the reaction SiClCH3* → CH3* + SiCl* on Ru(0001) by rev-vdW-DF2 (remark: not checked against measurements) -> ΔE_r (each adsorbed species calculated separately) -0.11 eV